Computed values

monoclinic BiO$_{4}$Ru (001) (No. 14), 11.0 Å thick layer | DFT-PBEsol | surface formation energy: 0.64 J/m2
SrMgAu2Ge2 (P-3m1), (11-20) surface, 11.1 Å film | hybrid DFT (HSE06) (remark: doubtful: it includes the strain energy of another functional's geometry) | surface formation energy: 0.86 J/m2
monoclinic GdKO$_{3}$Pd (100) (No. 12), 18.8 Å thick layer | PET-OMat-S (machine-learned potential) | surface formation energy: 0.58 J/m2
monoclinic Al$_{2}$NP (010) (No. 8), 8.7 Å thick layer | HISS (remark: doubtful: it includes the strain energy of another functional's geometry) | surface formation energy: 0.99 J/m2